Simulation summary

ScIn2N3 (space group P3m1, no. 156) was studied in PET-OMat-S (machine-learned potential), where its bulk modulus K equals 126 GPa.